Computed values

Q: What does RPBE on r2SCAN geometries give for one impact of a neutral 15 eV He atom on bare W(100) (incident along the normal, on a line that passes 1.81 Å from W at the top and 1.89 Å from W at the top, slab at 0 K, at the moment of the greatest force on the projectile) (remark: not checked against measurements; one trajectory, not a mean)?
A: The system potential energy measured from that of the unperturbed target and the free projectile is 12.41 eV.

Task: estimate the RPBE on r2SCAN geometries result for one impact of a neutral 12 eV He atom on clean Si(100)-p(2×2) with buckled dimers (incident along the normal, on a line that passes 1.79 Å from Si at the top and 0.84 Å from Si 1.4 Å below the top, slab at 0 K, at the moment of the greatest force on the projectile) (remark: not checked against measurements; one trajectory, not a mean).
Answer: system potential energy measured from that of the unperturbed target and the free projectile 6.19 eV

Task: estimate the r2SCAN result for one impact of a neutral 6.8 eV Xe atom on bare Pt(111) (incident at 45° from the normal, on a line that passes 0.97 Å from Pt at the top and 1.34 Å from Pt at the top, slab at 0 K, at the moment of the greatest force on the projectile) (remark: not checked against measurements; one trajectory, not a mean).
Answer: system potential energy measured from that of the unperturbed target and the free projectile 2.86 eV

Q: What does r2SCAN give for one impact of a neutral 25 eV Ne atom on bare monoclinic HfO2(-111) (incident along the normal, aimed at a point 0.1 Å from the highest Hf atom, on a line that passes 1.69 Å from O at the top and 0.10 Å from Hf 0.9 Å below the top, slab at 0 K, at the moment of the greatest force on the projectile) (remark: not checked against measurements; one trajectory, not a mean)?
A: The system potential energy measured from that of the unperturbed target and the free projectile is 22.28 eV.

Task: estimate the r2SCAN result for one impact of a neutral 36 eV Ar atom on (0001) plane of graphite (incident along the normal, aimed at a point 0.1 Å from the middle of the widest gap between the top atoms, on a line that passes 1.32 Å from C at the top and 1.36 Å from C at the top, slab at 0 K, at the moment of the greatest force on the projectile) (remark: not checked against measurements; one trajectory, not a mean).
Answer: system potential energy measured from that of the unperturbed target and the free projectile 20.05 eV